crystal & space group & system & functional & remark & result \\
\hline
isolated system of one neutral germanium atom and one neutral rubidium atom & - & lowest electronic state found, relative to the separate atoms & scalar-relativistic LDA & not checked against measurements & potential energy of interaction with the atoms 1.3 Å apart 43.13 eV; potential energy of interaction with the atoms 1.4 Å apart 29.16 eV; potential energy of interaction with the atoms 1.5 Å apart 19.74 eV; potential energy of interaction with the atoms 1.6 Å apart 13.38 eV; potential energy of interaction with the atoms 1.8 Å apart 6.052 eV; potential energy of interaction with the atoms 2 Å apart 2.531 eV \\
Si0.5Ge0.5(100)-(2×1):Cl surface (one Cl on each dimer atom) with 3.3 O per nm² then adsorbed & - & 1.23 nm² cell & r²SCAN+rVV10 & a rebuilt layer, which a real surface needn't reach; one random arrangement of the alloy; this method missed its lab check on level shifts & valence-band maximum (VBM) of the upper half-slab on the absolute vacuum scale -6.29 eV; local LUMO energy in the slab's upper half (vacuum level as zero) -4.84 eV \\
vacuum-separated HfO2 (001) slab containing 6 cation planes and constructed from the non-centrosymmetric orthorhombic structure (space group Pca2_1) & - & polar axis c, with 1 × (3 O replaced by 2 N) on each face per 26 Å² cell, faces named by its polarization as cut & PBEsol on r²SCAN+rVV10 geometries & not checked against measurements & ΔE_bulk of the parent phase relative to the m-phase (P21/c) 60.0 meV per cation \\
one Sb atom on free-standing monolayer 1H-MoSe2 with a vacancy of one Mo and three of its Se neighbours (cut from the upper face) & - & at the transition state for passing through & r²SCAN+rVV10 & - & z (mid-plane of the sheet = 0) -1.10 Å; Bader partial charge of antimony 0.43 e; local magnetic moment on the Sb atom from Hirshfeld partitioning 0.07 μB; total magnetization 1 μB; shortest Sb–Se distance d_min 2.63 Å; shortest Sb–Mo distance d_min 2.64 Å \\
a free-standing (001) film of 3 cation layers cut from polar orthorhombic (Pca21) Hf0.5Zr0.5O2 & - & polar axis c, Hf and Zr in alternate planes, with 2 H2O taken up on each face and 1 × (H⁺ taken off on the positive face and H⁺ added on the negative face) per 26 Å² cell & r²SCAN+rVV10 & not checked against measurements; sensitive to the arrangement of H; the k-mesh can miss a band edge & ionization energy at the positive polar face 6.08 eV; ionization energy of the negative polar surface 5.61 eV; EA of the positively polarized surface 1.45 eV; Eea (negatively polarised face) 0.98 eV; calculated band gap (counting any surface states) 4.63 eV \\
W(110) surface, no adsorbates or surface termination groups & - & reaction EtSH → SEt* + H* (dissociative adsorption), 1.13 nm² cell & transition-state theory on rev-vdW-DF2//r²SCAN+rVV10 & r2SCAN+rVV10 missed its lab check on barriers & base-10 logarithm of the rate constant (s⁻¹) at 100 °C, with the adsorbed state as the initial state 10.3; base-10 logarithm of the rate constant (s⁻¹) at 200 °C, with the adsorbed state as the initial state 10.8; base-10 logarithm of the rate constant (s⁻¹) at 300 °C, with the adsorbed state as the initial state 11.1; base-10 logarithm of the rate constant (s⁻¹) at 400 °C, with the adsorbed state as the initial state 11.3 \\
cubic ruthenium monoaluminide & Pm-3m, #221 & vacancy on the Al sublattice & PBEsol + transition-state theory with r²SCAN vibrations & the same calculation in r2SCAN missed its lab check on diffusion in compounds; its lowest form is Ru vacancy plus Ru on Al's site; uses lower magnetic states in which it wasn't relaxed & log10 Dd (Dd in cm²/s, diffusivity of the defect itself, T = 300 °C) -25.8 \\
2H-tungsten(IV) sulfide & P63/mmc, #194 & Zr incorporated on the W sublattice & DD-RSH-CAM & - & highest stable charge state 0.00 e; lowest stable charge state -2 e \\
gas-phase electron-impact dissociative ionization WOBr2 + e⁻ → O⁺ + WBr2 + 2e⁻ & - & - & ωB97M-V//ωB97X-D3(BJ) & not checked against measurements; a ground state's spin is unsure & thermochemical threshold at 0 K 21.36 eV \\
adsorbate-free Si(100) with buckled Si-Si dimers in a p(2×2) arrangement & - & surface Si atom (bonded to 3 Si, and to Si of the adsorbate; 0.3 Å below the adsorbate-free surface's top heavy atom) beside reacted trisilylamine (split into H8NSi3 (on Si) and H (on Si)), coverage 0.85 per nm² & PBEsol ΔSCF on r²SCAN+rVV10 geometries & its lab check passed, but had no case like this; other products may be lower & Si 2p3/2 binding energy (referenced to the vacuum level of the adsorbate-free surface, calibrated to one measured line) 104.50 eV; Si 2p3/2 CLS relative to the substrate component 0.16 eV \\
corundum (aluminum(III) oxide) & - & C incorporated on the O sublattice, charge -1, spin 1/2, about C2 symmetry, nucleus: Al with 5 O at 1.87 to 2.10 Å and 1 C at 1.96 Å, 1.96 Å from the atom with the most spin, mean of 2 alike & DFT-HSE06 & the isotropic part lacks core polarization & smallest-magnitude principal component of A(²⁷Al) 51.4 MHz; intermediate-magnitude principal value of the ²⁷Al hyperfine tensor 51.9 MHz; ²⁷Al principal hyperfine constant Aii (largest in magnitude) 71.0 MHz \\
rhombohedral IGZO & R3m, #160 & vanadium incorporated on the In sublattice, ordered model, charge +2 & DFT-HSE06 & its small supercell probably lowers the symmetry & on-site force constant of V along the softest direction 22.1 eV/Å²; on-site force constant of V along the intermediate principal axis 30.8 eV/Å²; largest eigenvalue of the on-site force-constant matrix of V 31.1 eV/Å² \\
rhombohedral Sb2Te3 & R-3m & interstitial Ti & r²SCAN+rVV10 with HSE06 band edges & a lower state may be missing; a further charge may be stable; this method missed its lab check & lowest stable charge state 0.00 e \\
gas-phase dissociative ionization e⁻ + Ga(NMe2)2 → Ga(NMe2)⁺ + NMe2 + 2 e⁻ & - & - & r²SCAN-D4//ωB97X-D3(BJ) & not checked against measurements & thermochemical threshold at 0 K 8.36 eV \\
baddeleyite (zirconium(IV) oxide) & - & N at an interstitial site, charge -2, spin 1/2, about C1 symmetry, nucleus: Zr with 7 O at 2.08 to 2.40 Å and 1 N at 2.12 Å, 2.12 Å from the atom with the most spin & DD-PBE0 on HSE06 geometries & this charge is never the stable one & quadrupolar coupling constant of ⁹¹Zr 31.3 MHz; Voronoi spin population of the atom -0.018 electrons \\
(311) twin boundary in rutile SnO2 & - & - & DFT-PBEsol & from thin grains and few k-points, so it can be tenths of an eV off; the two grains' band edges are offset, which narrows the gap & highest filled level measured from the bulk valence band maximum 0.14 eV; lowest unoccupied level measured from the bulk CBM 0.00 eV \\